Compound; Symmetry; Case; Theory; Ar LVM energy (lowest of 3 modes, fixed host) [meV]; Ar LVM energy (middle of 3 modes, fixed host) [meV]; Highest of the three localised-mode energies of argon (frozen host) [meV]
RhSi; Pnma; Ar trapped at a vacancy of Rh, Ar next to 3 Rh and 5 Si, host Si displaced off the lattice sites; r2SCAN meta-GGA; 25; 25; 34